{"compound": "bulk ZrF4", "space_group": "C2/c", "system": "etch reaction ZrF4(s) + 2 Htfac(g) → ZrF2(tfac)2(g) + 2 HF(g) (tfac = trifluoroacetylacetonate)", "method": "RPBE//r²SCAN+rVV10", "remark": "only r2SCAN+rVV10 has a lab check's verdict", "net reaction energy per atom removed [eV]": 0.81}
{"compound": "fluorinated monoclinic ZrO2(-111), with 18.0 F per nm²", "system": "reaction Zr* + 4 F* + 2 HNMe2(g) → Zr vacancy + ZrF2(NMe2)2(g) + 2 HF(g) at a top Zr atom (originally bonded to 6 F; already out on the surface, 6.4 Å from its lattice site), in a rebuilt form of the surface, 1.33 nm² cell", "method": "RPBE//r²SCAN+rVV10", "remark": "r2SCAN+rVV10 missed its lab check on which materials etch; the surface has many rebuilt forms, and lower ones may exist; the surface is metastable, as it has a lower form", "net reaction energy per atom removed [eV]": 3.38}
{"compound": "α-AlF3(01-12) at its fivefold site", "system": "reaction Al* + 3 F* + 3 iPrOH(g) → Al vacancy + Al(OiPr)3(g) + 3 HF(g) at a top Al atom (originally bonded to 5 F), 1.92 nm² cell", "method": "rev-vdW-DF2//r²SCAN+rVV10", "remark": "r2SCAN+rVV10 missed its lab check on which materials etch", "net reaction energy per atom removed [eV]": 6.18}
{"compound": "(100) surface of HfF4 with one extra HfF4 unit", "system": "reaction Hf* + 4 F* + 2 HI(g) → HfF2I2(g) + 2 HF(g) at the added Hf atom (originally bonded to 6 F), in-plane supercell area: 1.52 nm2", "method": "RPBE//r²SCAN+rVV10", "remark": "r2SCAN+rVV10 missed its lab check on which materials etch", "net reaction energy per atom removed [eV]": 0.59}
{"compound": "(10-10) LaCl3 surface", "system": "reaction La* + 3 Cl* + 3 CH3SH(g) → La vacancy + La(SCH3)3(g) + 3 HCl(g) at a top La atom (originally bonded to 8 Cl), in-plane supercell area: 1.96 nm2", "method": "ωB97M-V//r²SCAN+rVV10", "remark": "r2SCAN+rVV10 missed its lab check on which materials etch", "net reaction energy per atom removed [eV]": 8.10}
{"compound": "bulk SrF2", "space_group": "Fm-3m", "system": "etch reaction SrF2(s) + 2 PMe3(g) → SrF2(PMe3)2(g)", "method": "ωB97M-V//r²SCAN+rVV10", "remark": "only r2SCAN+rVV10 has a lab check's verdict", "net reaction energy per atom removed [eV]": 3.18}